First-principles data

According to r²SCAN, MgZn2HgSTe3 (space group Pm) (remark: doubtful: it includes the strain energy of another functional's geometry) has an energy of mixing from MgZn3STe3 and MgHg3STe3 in the Pm structure of -6.675 meV/atom.